Calculated properties

GLLB-SC run on HfZrO4 [P4/nbm] (remark: doubtful) finished: direction-averaged hole mass m_h (harmonic mean) = 1.768 m_0